Calculated properties

[r2SCAN+rVV10] P42/nmc tetragonal HfO2, Mg on 3.12% of cation sites, compensating O vacancies on 1.56% of O sites, clamped to the polar phase's (111) plane at 0% biaxial strain, in its own lowest orientation, one quasi-random Hf31MgO63 cell (remark: the tetragonal cell is distorted, and is tetragonal only on average): Mg effective coordination number = 4.9, mean bond length at Mg sites = 2.063 Å, Hf effective coordination number = 6.6, mean bond length at Hf sites = 2.130 Å, O effective coordination number = 3.4, mean bond length at O sites = 2.131 Å